Computed values

DFT-r2SCAN predicts that HfSnO4 (hafnium tin oxide) [P2/c, no. 13] (temperature: 300) has a max. principal κL (300 K, BTE, r2SCAN) of 18.13 W/m-K, a κL (avg., isotopically pure, 300 K, r2SCAN-BTE) of 16.01 W/m-K, a proportion of heat-carrying phonon scattering due to four-phonon interactions in an r2SCAN BTE calculation at 300 K of 2.6 %, a cutoff MFP giving half of the total lattice thermal conductivity at 300 K by the BTE with the r2SCAN meta-GGA of 74.3 nm, a lattice thermal conductivity along the a axis at 300 K from the Boltzmann transport equation with r2SCAN of 16.76 W/m-K and a lattice thermal cond. κ_latt ∥ b (T = 300 K, r2SCAN, Boltzmann eq.) of 12.78 W/m-K. strained cells' levels (r²SCAN, without spin-orbit coupling) gives AgZnGaSe3 [Cm] a deformation potential constant for holes of 2.4 eV. DFT-r2SCAN gives Nb5Se2S2 [C2/m, no. 12] a mass density of 7.02 g cm⁻³, an energy relative to competing phases of 17 meV atom⁻¹, an E_coh per atom of 5.71 eV/atom and a Fermi-level density of states of 0.52 per eV per atom. MPB, on r²SCAN with the gap of HSE06 predicts that Sn3GeO8 [P3221] has a shortest anomalous-dispersion wavelength λ_min of a waveguide of 832 nm. DFT-HSE06 gives double perovskite Ba2LuTaO6 a calculated energy gap of 5.1 eV. DFT-r2SCAN predicts that Cu3Mg2AsO6 [R-3c] has a ΔEf of -1.6 eV/atom. DFT-r2SCAN gives CaGeF6 [R-3] a mass density of 3.28 g cm⁻³, an energy relative to competing phases of -38 meV atom⁻¹ and an E_coh per atom of 4.71 eV/atom. r²SCAN+rVV10 predicts that the (11-2) facet of H-LaBO3 has a surface energy γ of 1.0 J m⁻².